Calculated properties

formula; symmetry; functional; result
triclinic C2H6N2S; #2; r²SCAN+rVV10 shifted to the HSE06 gap; "refractive index at 589 nm in a direction 29° from the b axis 1.71; refractive index at 589 nm in a direction 33° from the a axis 1.78; refractive index (589 nm, 18° from c) 1.89"
triclinic Cr2Ti3Sn(PO4)6; #1; r²SCAN+U shifted to the HSE06 gap; "refractive index at 589 nm in a direction 34° from the a axis 1.71; refractive index (589 nm, 36° from c) 1.81; refractive index (589 nm, 54° from c) 1.83"
monoclinic Rb2CeUN4; #10; r²SCAN shifted to the HSE06 gap; "refractive index (589 nm, nearly ⊥ ab plane) 2.23; real part of the refractive index for E ∥ b at 589 nm 2.69; refractive index at 589 nm in a direction 5° from the a axis 2.81"
trigonal HgCdZnF6; #163; r²SCAN shifted to the HSE06 gap; "ordinary-ray index of refraction at a wavelength of 589 nm 1.64; refractive index for 589 nm light polarised parallel to the c-axis 1.59"
rhombohedral K4La3BiO8; #166; r²SCAN shifted to the HSE06 gap; "ordinary-ray index of refraction at a wavelength of 589 nm 2.06; refractive index for 589 nm light polarised parallel to the c-axis 1.92"
tetragonal Zr2Ni2InBi; #122; r²SCAN shifted to the HSE06 gap + SOC; "ordinary-ray index of refraction at a wavelength of 589 nm 4.59; refractive index for 589 nm light polarised parallel to the c-axis 4.64"
C12H16O3S; P21; r²SCAN+rVV10 shifted to the HSE06 gap; "refractive index (589 nm, 9° from c) 1.68; real part of the refractive index for E ∥ b at 589 nm 1.73; refractive index at 589 nm nearly parallel to a* 1.81"
monoclinic Ba2Cu2P2Te2O13; #15; r²SCAN shifted to the HSE06 gap; "real part of the refractive index for E ∥ b at 589 nm 1.77; refractive index (589 nm, 40° from c) 1.92; refractive index at 589 nm in a direction 30° from the a axis 1.95"
triclinic C30H34; #2; r²SCAN+rVV10 shifted to the HSE06 gap; "refractive index at 589 nm in a direction 34° from the a axis 1.59; refractive index (589 nm, 29° from c) 2.01; refractive index at 589 nm in a direction 21° from the b axis 2.39"
orthorhombic ZnNiPtO4; #74; r²SCAN+U shifted to the HSE06 gap; "refractive index at 589 nm for light polarized along a 2.29; real part of the refractive index for E ∥ b at 589 nm 2.43; refractive index for 589 nm light polarised parallel to the c-axis 2.39"
tetragonal Ca4TcN5; #79; r²SCAN shifted to the HSE06 gap; "ordinary-ray index of refraction at a wavelength of 589 nm 5.04; refractive index for 589 nm light polarised parallel to the c-axis 2.86"
LuBi2O4Cl; P4/mmm; r²SCAN shifted to the HSE06 gap; "ordinary-ray index of refraction at a wavelength of 589 nm 2.33; refractive index for 589 nm light polarised parallel to the c-axis 2.27"
trigonal NaSrBiCl6; #163; r²SCAN+rVV10 shifted to the HSE06 gap; "ordinary-ray index of refraction at a wavelength of 589 nm 1.90; refractive index for 589 nm light polarised parallel to the c-axis 1.86"
orthorhombic Sr3Ni2O5; #71; r²SCAN+U shifted to the HSE06 gap; "refractive index at 589 nm for light polarized along a 2.03; real part of the refractive index for E ∥ b at 589 nm 2.29; refractive index for 589 nm light polarised parallel to the c-axis 2.28"
tetragonal Rb2CaEuP2; #115; r²SCAN+rVV10 shifted to the HSE06 gap; "ordinary-ray index of refraction at a wavelength of 589 nm 2.59; refractive index for 589 nm light polarised parallel to the c-axis 2.47"
LiAl(NH2)4; P21/c; r²SCAN+rVV10 shifted to the HSE06 gap; "refractive index (589 nm, nearly ⊥ ab plane) 1.59; refractive index at 589 nm in a direction 6° from the a axis 1.60; real part of the refractive index for E ∥ b at 589 nm 1.61"
rhombohedral CsTl2VCl6; #148; r²SCAN+U+rVV10 shifted to the HSE06 gap; "ordinary-ray index of refraction at a wavelength of 589 nm 1.87; refractive index for 589 nm light polarised parallel to the c-axis 1.89"
C15H15FN4O2S2; P-1; r²SCAN+rVV10 shifted to the HSE06 gap; "refractive index at 589 nm in a direction 40° from the a axis 1.74; refractive index (589 nm, 34° from c) 1.83; refractive index at 589 nm in a direction 8° from the b axis 1.91"
triclinic GdPSeS3; #2; r²SCAN+rVV10 shifted to the HSE06 gap; "refractive index (589 nm, 22° from c) 2.36; refractive index at 589 nm in a direction 32° from the b axis 2.51; refractive index at 589 nm in a direction 21° from the a axis 2.57"
hexagonal Nd3MnGaS7; #173; r²SCAN shifted to the HSE06 gap; "ordinary-ray index of refraction at a wavelength of 589 nm 2.64; refractive index for 589 nm light polarised parallel to the c-axis 2.69"
tetragonal Bi2WO6; #136; r²SCAN shifted to the HSE06 gap + SOC; "ordinary-ray index of refraction at a wavelength of 589 nm 2.86; refractive index for 589 nm light polarised parallel to the c-axis 3.44"
BaSrAg2As2; P-3m1; r²SCAN+rVV10 shifted to the HSE06 gap; "ordinary-ray index of refraction at a wavelength of 589 nm 4.23; refractive index for 589 nm light polarised parallel to the c-axis 3.99"
rhombohedral YIn(BO3)2; #148; r²SCAN shifted to the HSE06 gap; "ordinary-ray index of refraction at a wavelength of 589 nm 1.81; refractive index for 589 nm light polarised parallel to the c-axis 1.74"
trigonal TlCaMnBr6; #147; r²SCAN+U+rVV10 shifted to the HSE06 gap; "ordinary-ray index of refraction at a wavelength of 589 nm 1.89; refractive index for 589 nm light polarised parallel to the c-axis 1.45"